{"formula": "Sc2MgZr4", "sg": "Cmmm, No. 65", "xc": "r2SCAN meta-GGA", "mean Bader charge (Sc) [e]": 0.62, "mean Bader charge (Mg) [e]": 1.11, "mean Bader charge (Zr) [e]": -0.58}
{"formula": "Ir7Si", "sg": "Fm-3m, No. 225", "xc": "r2SCAN meta-GGA", "mean Bader charge (Ir) [e]": -0.15, "mean Bader charge (Si) [e]": 1.05}
{"formula": "CsPaPt2Sb2", "sg": "P-3m1, No. 164", "xc": "r²SCAN+rVV10", "reflectance (450 nm) [%]": 35, "reflectance (550 nm) [%]": 40, "reflectance (633 nm) [%]": 40, "reflectance (650 nm) [%]": 39}
{"formula": "BaPdIn4", "sg": "Cmcm, No. 63", "xc": "r2SCAN meta-GGA", "unscreened plasma energy of free electrons [eV]": 4.57, "least unscreened plasma energy over polarisations [eV]": 3.62, "lowest plasmon [eV]": 10.99, "plasmonic quality −ε1/ε2 at 633 nm": 0.91, "sunlight absorbed by an opaque piece [%]": 29, "daylight through a 10 nm film [%]": 28}
{"formula": "PaTe2Br2", "sg": "C2/m, No. 12", "xc": "HSE06 hybrid DFT", "calculated least direct gap [eV]": 0.23}
{"formula": "KLiPdF5", "sg": "C2/c, No. 15", "xc": "r2SCAN meta-GGA", "volume [Å³ per atom]": 15.1}
{"formula": "Ni6AlSb", "sg": "P4/mmm, No. 123", "xc": "r2SCAN meta-GGA", "mean Bader charge (Ni) [e]": -0.40, "mean Bader charge (Al) [e]": 2.00, "mean Bader charge (Sb) [e]": 0.38}
{"formula": "Ag3Au3In2", "sg": "Pmmm", "xc": "r2SCAN meta-GGA", "shear modulus [GPa]": 21.1, "Young's modulus [GPa]": 59.5, "Poisson ratio": 0.41, "density [g/cm³]": 12.9, "hydrostatic bulk modulus [GPa]": 107, "universal anisotropy index": 2.2}
{"formula": "AcBiCr2O6", "sg": "R3", "xc": "r²SCAN+U", "field gradient Vzz (Bi) [×10²¹ V/m²]": -19.4, "field gradient's asymmetry (Bi)": 0.00, "quadrupole coupling size (Bi) [MHz]": 198, "highest NQR line (Bi) [MHz]": 33.0, "field gradient Vzz (Ac) [×10²¹ V/m²]": 9.62, "field gradient's asymmetry (Ac)": 0.00}
{"formula": "Sr9Ni7O21", "sg": "R-3c, No. 167", "xc": "r²SCAN+U", "bulk over shear modulus": 1.91, "longitudinal sound speed [km/s]": 6.01, "transverse sound speed [km/s]": 3.34, "mean sound speed [km/s]": 3.72, "Debye temperature [K]": 477, "minimum lattice thermal conductivity [W/(m K)]": 1.3}
{"formula": "Sc4Mg3Rh", "sg": "P4/mmm, No. 123", "xc": "r2SCAN meta-GGA", "states at the Fermi level [per eV per atom]": 0.79}
{"formula": "Ta10TeSe3", "sg": "P4mm, No. 99", "xc": "r²SCAN+rVV10", "mean interband ε2 from 800 to 2500 nm": 27}
{"formula": "Cd2OS", "sg": "Cmc21, No. 36", "xc": "r2SCAN meta-GGA", "mean Bader basin volume (Cd) [Å³]": 17.8, "mean Bader basin volume (O) [Å³]": 14.8, "mean Bader basin volume (S) [Å³]": 25.6}
{"formula": "Ca3Cu3(AsO4)4", "sg": "P21/c, No. 14", "xc": "r²SCAN+U", "energy above hull [meV/atom]": 0.0, "density [g/cm³]": 4.18}
{"formula": "CaLa2ScBi4", "sg": "P2/m", "xc": "r²SCAN+rVV10", "quadrupole coupling size (Sc) [MHz]": 2.26, "highest NQR line (Sc) [MHz]": 0.478}
{"formula": "K2ZrTe3O12", "sg": "R-3m, No. 166", "xc": "r2SCAN meta-GGA", "hole mass (in the ab plane) [m_e]": 6.1, "hole mass (along c) [m_e]": 1.4}